* thermal ALD of Mo on Mo(110) from MoOF4, then CO, doses: 10 Pa for 2 s then 100 Pa for 10 s, with 5 s purges: a mean-field microkinetic model on rev-vdW-DF2 (worse than guessing on published processes) (remark: this model missed its lab check; saturation is unsure, as dense layers rebuild the surface; no growth of Mo, with solid MoO2 favoured; that may be false, as this functional puts deposition too far uphill) net per-cycle Mo growth at 100 °C 0.00 atoms/nm², net per-cycle Mo growth at 200 °C 0.00 atoms/nm²